Computed values

Calculations on dicesium trisulfide in Cmc21 with PBEsol yield a calculated bandgap of 1.34 eV.
With HSE06, we obtain for InCuOTe in Pmm2 a calculated bandgap of 0.00 eV.
With LDA, we obtain for ordered Mg0.5Zn0.5Se0.25Te0.75 in Fmm2 (-1.5% uniaxial strain along [100], other dimensions held) a calculated bandgap of 1.43 eV.
Calculations on manganese titanate-I (-3% biaxial strain in the (0001) plane) with HSE06 yield a calculated bandgap of 2.83 eV.
Calculations on rorisite (CaFCl) with r2SCAN yield a calculated bandgap of 6.29 eV.
Calculations on Co3Al5 in Pm (+2% biaxial strain in the (001) plane, other dimensions held) with PBEsol yield a calculated bandgap of 0.00 eV.
With HSE06@PBE, we obtain for SnMgO2 in P4mm a calculated bandgap of 2.23 eV.
With HSE06, we obtain for Pb2PH in P3m1 a calculated bandgap of 0.00 eV.
With r2SCAN, we obtain for Ni3Cu4 in I4/mmm (at 12 GPa) a calculated bandgap of 0.00 eV.
Calculations on ordered LiCl0.8Br0.2 in I4/mmm with PBE+D3(BJ) yield a calculated bandgap of 6.07 eV.
With PBEsol, we obtain for ordered Hf0.5Zr0.5N in P4/mmm (-2% biaxial strain in the (001) plane) a calculated bandgap of 0.00 eV.
Calculations on YLiOSe in P3m1 with PBE0@PBE yield a calculated bandgap of 3.29 eV.
Calculations on chalcopyrite zinc silicon arsenide with PBE yield a calculated bandgap of 1.13 eV. In experiments on ZnSiAs2 (I-42d), the band gap is 1.7 eV (chalcopyrite, 298 K).
With PBEsol, we obtain for CuZr in Pm-3m (-1.6% uniaxial strain along [110]) a calculated bandgap of 0.00 eV.
Calculations on CaIn2Se4 in Aem2 with HSE06@PBE yield a calculated bandgap of 2.19 eV.
Calculations on cinnabar-type cadmium telluride (on the lattice of HgTe) with PBEsol yield a calculated bandgap of 0.00 eV. In experiments on unstrained CdTe (F-43m), the band gap is 1.4 eV (298 K, direct).